CoZrTaSi2 [C2/m, no. 12], lattice fixed to that of HfZrCoSi2
functional: PBEsol
density of electronic states g(E) within roughly 0.2 eV on either side of the Fermi level: 0.524 states/eV per atom

In2WOF5 [I4mm, no. 107]
functional: r2SCAN
remark: doubtful: the average over energy may be far from the value at the Fermi level itself, and can even change the other way
density of electronic states g(E) within roughly 0.2 eV on either side of the Fermi level: 0.607 states/eV per atom

WNb7 [I4/mmm, no. 139]
functional: PBEsol
density of electronic states g(E) within roughly 0.2 eV on either side of the Fermi level: 1.261 states/eV per atom
isotropic shear modulus μ (Hill approximation): 36.21 GPa
Hill-averaged Young's modulus: 102.3 GPa
elastic modulus C11: 236.6 GPa
elastic modulus C12: 200.1 GPa
elastic modulus C13: 152.5 GPa

NiRu9 [P-6m2, no. 187], (0001) in-plane biaxial strain of -1.2%
functional: PBEsol
density of electronic states g(E) within roughly 0.2 eV on either side of the Fermi level: 0.878 states/eV per atom
energy relative to the unstrained structure: 8.926 meV/atom
half-trace of the in-plane stress tensor (compression negative): -9.086 GPa

NaRuBiSbO6 [R3], -1.2% biaxial strain in the (0001) plane
functional: optPBE-vdW
density of electronic states g(E) within roughly 0.2 eV on either side of the Fermi level: 0.480 states/eV per atom
spin polarization near the Fermi level: -98.43 %
highest spin moment of any atom: 0.781 μ_B

Ga4InLi2 [C2/m, no. 12]
functional: PBEsol
density of electronic states g(E) within roughly 0.2 eV on either side of the Fermi level: 0.367 states/eV per atom

V2U [Fd-3m, no. 227], +4.5% axial strain in the [001] direction
functional: PBEsol
density of electronic states g(E) within roughly 0.2 eV on either side of the Fermi level: 1.988 states/eV per atom
energy relative to the unstrained structure: 15.06 meV/atom
uniaxial stress σ (positive in tension): 6.782 GPa

MnZnO2F2 [Cmmm, no. 65]
functional: HSE06
density of electronic states g(E) within roughly 0.2 eV on either side of the Fermi level: 0.128 states/eV per atom
spin polarization near the Fermi level: 99.96 %
highest spin moment of any atom: 3.053 μ_B

GaAg8 [I4/mmm, no. 139]
functional: r2SCAN
density of electronic states g(E) within roughly 0.2 eV on either side of the Fermi level: 0.290 states/eV per atom

IrHf [P4/mmm, no. 123]
functional: mBEEF
density of electronic states g(E) within roughly 0.2 eV on either side of the Fermi level: 0.696 states/eV per atom
average electron speed at the Fermi level: 5.462 10⁵ m/s

Cu3Ni5 [R-3m, no. 166]
functional: MVS
density of electronic states g(E) within roughly 0.2 eV on either side of the Fermi level: 1.182 states/eV per atom
highest spin moment of any atom: 0.654 μ_B

MoZrSe2Te2 [P-3m1, no. 164]
functional: rev-vdW-DF2
remark: doubtful
density of electronic states g(E) within roughly 0.2 eV on either side of the Fermi level: 0.567 states/eV per atom

In4Ag3LiBa2 [P-4m2, no. 115]
functional: MS-PBEl
density of electronic states g(E) within roughly 0.2 eV on either side of the Fermi level: 0.691 states/eV per atom

Cu3SbTe4 [P-43m, no. 215]
functional: r2SCAN
density of electronic states g(E) within roughly 0.2 eV on either side of the Fermi level: 0.360 states/eV per atom

Zn4Sr2GeSi3 [P-4m2, no. 115], (001) in-plane biaxial strain of +1%
functional: PBEsol+D3
density of electronic states g(E) within roughly 0.2 eV on either side of the Fermi level: 0.218 states/eV per atom

RhSrF6 [R-3m, no. 166]
functional: r2SCAN
density of electronic states g(E) within roughly 0.2 eV on either side of the Fermi level: 0.639 states/eV per atom
spin polarization near the Fermi level: -99.99 %
highest spin moment of any atom: 0.675 μ_B